DFT results

| Formula | Space group | Case | Method | Remark | Result | experimental value |
|---|---|---|---|---|---|---|
| Ti3AuN | #221 | +3% (001) biaxial strain, out-of-plane dimension fixed | r2SCAN meta-GGA | - | average distance from each atom to its closest neighbor 2.262 Å; smallest first-neighbour distance of nitrogen 2.058 Å; maximum first-shell N–neighbour separation r$_{max}$ 2.120 Å | - |
| AlVO$_4$ | F-43m, cubic | - | r2SCAN meta-GGA | - | conduction-band effective mass 3.40 mₑ | - |
| La2OsPd | Amm2 | - | DFT (PBEsol) | doubtful: it relaxed to a cell whose proportions differ from the given one's by over 8% | ΔE$_f$ -0.27 eV atom⁻¹ | - |
| MgCu2SiS4 | Pmn21 | +1% biaxial strain in the (001) plane | r2SCAN0 | - | calculated bandgap 4.02 eV | unstrained MgCu2SiS4 (orthorhombic, Pmn21): band gap = 3.2 eV |
| Ac$_2$NOCl | I-4m2, tetragonal | - | r2SCANh | - | calculated bandgap 1.89 eV | - |
| LiAu | P4/nmm | 4 + 4 superlattice | r2SCAN meta-GGA | - | average volume per atom 17.7 Å³ per atom | - |
| Nb$_3$B$_2$ | P4/mbm, tetragonal | - | PBEsol+DMFT | - | maximum long-time d-shell magnetic moment in the paramagnetic phase 0.070 Bohr magnetons; largest instantaneous d-shell moment m$_{inst}$ 1.692 Bohr magnetons; quasiparticle mass enhancement 1.067 | - |
| In$_2$LuAlSe$_4$S$_2$ | P1, triclinic | - | r2SCAN meta-GGA | - | ΔE$_f$ -1.10 eV atom⁻¹ | - |
| MgSn$_2$O$_3$ | Pmm2, orthorhombic | - | DFT (PBEsol) | - | ΔE$_f$ -1.54 eV atom⁻¹ | - |
| ScAlTe$_3$ | P2$_1$/m, monoclinic | - | r2SCAN meta-GGA | doubtful | conduction-band effective mass 0.42 mₑ | - |
| YWN$_3$ | Pm, monoclinic | - | EV93 | - | calculated bandgap 0.88 eV | - |
| MgHgZn2S4 | R3m | - | PET-OMat-S (machine-learned potential) | - | bulk modulus B 59 GPa | - |
| La$_2$IrPd | Amm2, orthorhombic | - | r2SCAN+D3(BJ) | - | calculated bandgap 0.00 eV | - |
| TaMoCN | Pmn2$_1$, orthorhombic | - | MACE-MPA-0 (machine-learned potential) | - | bulk modulus B 223 GPa | - |
| PtAu2 | P-3m1 | - | PBEsol+SOC | - | average volume per atom 16.2 Å³ per atom | - |
| CaPb$_4$Se$_4$S | I4/m, tetragonal | - | HISS | doubtful: it includes the strain energy of another functional's geometry | alloy formation enthalpy from the I4/m parent compounds CaPb$_4$S$_5$ and CaPb$_4$Se$_5$ 3.203 meV per atom | - |
| Sr$_5$Se$_2$S$_2$Te | Cm, monoclinic | - | DFT (PBEsol) | - | average volume per atom 29.8 Å³ per atom | - |
| ZrV$_4$W | F-43m, cubic | 3 GPa | HISS | - | calculated bandgap 0.00 eV | - |
| Zn$_2$Sn$_2$As$_3$Sb | C2, monoclinic | -0.8% (001) biaxial strain | r2SCAN meta-GGA | without LO-TO splitting | highest phonon wavenumber at q = 0 (without LO–TO splitting) 234 1/cm | - |
| GeZr$_2$O$_6$ | Cm, monoclinic | with the lattice vectors of HfZr$_2$O$_6$ | DFT (PBEsol) | without LO-TO splitting | highest phonon wavenumber at q = 0 (without LO–TO splitting) 691 1/cm | - |
| Na$_2$Mg$_2$Si$_2$O$_7$ | P-31m, trigonal | - | TM | doubtful | harmonic mean of the directional hole effective masses 1.659 mₑ | - |
| In$_6$NP$_4$As | R3, rhombohedral | - | SevenNet-l3i5+D3(BJ) (machine-learned potential) | without LO-TO splitting | highest phonon wavenumber at q = 0 (without LO–TO splitting) 384 1/cm | - |
| Rb$_2$LiRhBr$_6$ | P-3m1, trigonal | +1% strain applied along the [11-20] axis | SevenNet-0+D3(BJ) (machine-learned potential) | - | energy relative to the unstrained structure 0.159 meV per atom; uniaxial stress (tension positive) 0.171 GPa | - |
| Ti3Rh | Fm-3m | - | HSEsol | not the ground state | second-order elastic constant C$_{44}$ 66.63 GPa; maximum spin magnetic moment on a single atom 1.557 Bohr magnetons; Poisson's ratio (Hill) 0.294; longitudinal wave velocity of the polycrystalline aggregate 6.343 km/s; S-wave velocity of the polycrystalline material 3.427 km/s; Debye temperature derived from elastic moduli 458.9 K | - |
| TaVPd2 | P4mm | - | PET-MAD-S 1.6 (machine-learned potential) | - | ΔE$_f$ -0.28 eV atom⁻¹ | - |
| face-centered cubic Pt | - | - | DFT (PBEsol) | - | electron-phonon coupling strength λ 0.524; electron mean free path (EMFP) at 300 K 5.992 nm | electron–phonon coupling constant = 0.6 (empirical, from tunnelling, Tc and specific heat) |
| Sr$_2$AuSb | P4/mmm, tetragonal | - | vdW-DF3-opt2 | - | calculated bandgap 0.00 eV | - |
| Mo$_4$Se$_3$ | R-3m, rhombohedral | - | PBEsol+DMFT | - | maximum long-time d-shell magnetic moment in the paramagnetic phase 0.137 Bohr magnetons; largest instantaneous d-shell moment m$_{inst}$ 1.775 Bohr magnetons; quasiparticle mass enhancement 1.131 | - |
| rock-salt SrO | Fm-3m | at 8 GPa | r2SCAN meta-GGA | - | calculated bandgap 3.78 eV | SrO (Fm-3m) at ambient pressure: band gap = 5.7 eV |
| Y$_2$C$_3$N$_6$ | C2/m, monoclinic | - | PET-OMAD-S (machine-learned potential) | - | bulk modulus B 105 GPa | - |
| Ta$_2$AlC MAX phase | - | - | LAK | - | DOS near E$_F$ (about ±0.2 eV) 0.299 states/eV per atom | - |
| AgCu2I4 | P-42m | - | r2SCAN meta-GGA | without LO-TO splitting | highest phonon wavenumber at q = 0 (without LO–TO splitting) 154 1/cm | - |